According to r2SCAN+U, a random alloy of Fe0.5Al0.5F3 (R-3c) has a mixing energy of 14.4 meV atom⁻¹, a ΔH_mix/[x(1 − x)] of 0.230 eV per shared site, a spin magnetisation per atom of 0.00 μB/atom, a ρ of 3.51 g/cc and a departure of the cell volume from Vegard's law (positive if larger) of -0.8 %.